DFT results

According to LDA, rock-salt CsF (space group Fm-3m) has an average electron effective mass of 0.57 m₀. At the PBEsol level, osbornite (titanium nitride) (+2% uniaxial strain along [111]) shows an electron-phonon resistivity at 300 K of 15 μΩ-cm. Experiment gives unstrained TiN (face-centred cubic, Fm-3m) a resistivity of 21.7 μΩ cm.